Simulation summary

r2SCAN+U run on FePdF4 (space group Cmmm) finished: ρ = 5.02 g/cm3, energy above the lowest-energy combination of other phases = 142 meV/atom
PBE run on VFeB (space group P-62m), treated as non-magnetic finished: ρ = 6.87 g/cm3, crystal binding energy relative to isolated atoms = 6.08 eV/atom, N(E_F) = 0.98 per eV per atom